Simulation summary

Compound; Case; Functional; Remark; Magnetization inside the outgoing fragment's atomic spheres at 109.3 fs [μB]; Magnetization inside the outgoing fragment's atomic spheres at 136.3 fs [μB]; Magnetization inside the outgoing fragment's atomic spheres at 167.8 fs [μB]; Magnetization inside the outgoing fragment's atomic spheres at 200.17 fs [μB]; Magnetization inside the outgoing fragment's atomic spheres at 234.15 fs [μB]; Magnetization inside the outgoing fragment's atomic spheres at 273.15 fs [μB]
hydroxylated m-HfO2(-111) (terminal OH 2.3 nm⁻², bridging OH 2.3 nm⁻²); recoil ejection of Hf from the surface, kick along the outward normal to the Hf atom, which has 6 Hf-O bonds to the surface and lies 2.28 Å below the highest atom, 1.31 nm² cell at 0 K, one trajectory after a recoil of 22.24 eV, the departing fragment being the kicked atoms with any ligands that hung on them, less any that have broken away; r2SCAN molecular dynamics; may be off, as the trajectory didn't conserve energy well; 0.00; 0.00; 0.00; 0.00; 0.00; 0.00